First-principles data

La0.5Bi0.5ScO3/AgNb0.75Sb0.25O3 (substrate: AgNb0.75Sb0.25O3(001)) by a dielectric-dependent hybrid with spin–orbit coupling (remark: this method failed a lab check: barrier for electrons) → electron barrier from the first layer into the second -1.641 eV
AlGaN (37.5% Al)/InGaN (6.25% In) (substrate: GaN(0001)) by HSE06 with spin–orbit coupling → electron barrier from the first layer into the second -0.605 eV, calculated first layer's gap 3.881 eV, calculated second layer's gap 2.962 eV
Ge/Si0.53125Ge0.34375Sn0.125 (substrate: Ge(110)) by HSE06 with spin–orbit coupling → electron barrier from the first layer into the second -0.170 eV, hole barrier from the first layer into the second 0.240 eV, calculated first layer's gap 0.716 eV, calculated second layer's gap 0.786 eV
GaSb/In0.3125Al0.6875As0.3125Sb0.6875 (substrate: GaSb(001)) by HSE06 with spin–orbit coupling → electron barrier from the first layer into the second 0.322 eV, hole barrier from the first layer into the second 0.427 eV, calculated first layer's gap 0.589 eV, calculated second layer's gap 1.338 eV
InAlP (50% In)/Al0.5625Ga0.4375As0.5P0.5 (substrate: GaAs(001)) by HSE06 with spin–orbit coupling → electron barrier from the first layer into the second -0.025 eV, hole barrier from the first layer into the second -0.294 eV, calculated first layer's gap 2.199 eV, calculated second layer's gap 1.881 eV
InGaP (68.75% In)/AlGaAs (93.75% Al) (substrate: Al0.9375Ga0.0625As(110)) by HSE06 with spin–orbit coupling → electron barrier from the first layer into the second 0.142 eV, hole barrier from the first layer into the second 0.159 eV, calculated first layer's gap 1.689 eV, calculated second layer's gap 1.989 eV
β-Al1.25Ga0.75O3/β-Al1.5In0.5O3 on β-Ga2O3(010) by a dielectric-dependent hybrid with spin–orbit coupling → electron barrier from the first layer into the second -0.469 eV, calculated first layer's gap 6.367 eV, calculated second layer's gap 6.079 eV
ZnO/MgZnO (25% Mg) (substrate: ZnO(10−10)) by HSE06 with spin–orbit coupling → electron barrier from the first layer into the second 0.312 eV, calculated first layer's gap 2.471 eV, calculated second layer's gap 3.019 eV
CdSeTe (62.5% Te)/InGaSb (50% In) (substrate: CdSe0.375Te0.625(110)) by HSE06 with spin–orbit coupling (remark: this method failed a lab check: barrier for electrons) → electron barrier from the first layer into the second -0.094 eV
In0.8125Ga0.1875As0.9375Sb0.0625/GaSb (substrate: GaSb(001)) by HSE06 with spin–orbit coupling → electron barrier from the first layer into the second 0.860 eV, hole barrier from the first layer into the second -0.450 eV, calculated first layer's gap 0.179 eV, calculated second layer's gap 0.589 eV
Ge/SiGe (3.125% Ge) (substrate: Ge(001)) by HSE06 with spin–orbit coupling → electron barrier from the first layer into the second -0.748 eV, hole barrier from the first layer into the second 0.492 eV, calculated first layer's gap 0.716 eV, calculated second layer's gap 0.460 eV
Ge0.9375Sn0.0625/ZnSe on Ge0.9375Sn0.0625(110) by HSE06 with spin–orbit coupling (remark: this method failed a lab check: barrier for electrons) → electron barrier from the first layer into the second 0.140 eV
In0.375Al0.625As0.5P0.5/AlAsP (37.5% P) (substrate: GaAs(001)) by HSE06 with spin–orbit coupling → electron barrier from the first layer into the second -0.244 eV, hole barrier from the first layer into the second 0.178 eV, calculated first layer's gap 2.001 eV, calculated second layer's gap 1.935 eV
In0.1875Ga0.8125As0.3125Sb0.6875/GaAsSb (81.25% Sb) (substrate: GaSb(001)) by HSE06 with spin–orbit coupling → electron barrier from the first layer into the second 0.113 eV, hole barrier from the first layer into the second -0.030 eV, calculated first layer's gap 0.288 eV, calculated second layer's gap 0.371 eV
Cd0.875Mg0.125S0.8125Se0.1875/CdS0.25Se0.6875Te0.0625 (substrate: ZnTe(001)) by HSE06 with spin–orbit coupling → electron barrier from the first layer into the second -0.210 eV, hole barrier from the first layer into the second -0.390 eV, calculated first layer's gap 1.991 eV, calculated second layer's gap 1.391 eV
InAlAs (50% In)/InP (substrate: InP(110)) by HSE06 with spin–orbit coupling → electron barrier from the first layer into the second -0.218 eV, hole barrier from the first layer into the second 0.183 eV, calculated first layer's gap 1.420 eV, calculated second layer's gap 1.384 eV